DFT results

## lead bromoiodide (PbIBr), sheet
PET-OMat-S (machine-learned potential) results
remark: doubtful: the cell and its end members may not have kept one structure
energy of mixing from PbI2 and PbBr2 as such sheets: 2.164 meV/atom

## W2MoS3Se3 (Cm)
MACE-MPA-0+D3(BJ) (machine-learned potential) results
formation energy: -0.8 eV/atom

## ordered Ga0.5Al0.5P(11-20) surface (R3m), 5.8 Å film
DFT-PBE results
ionization potential: 5.6 eV

## AlI2Pd4Ru (I4/mmm), neutral Ru vacancy defect (Vac(Ru)), 32-atom cell
PBE+D3(BJ) results
density of states within about 0.4 eV of the Fermi level: 0.778 states/eV per atom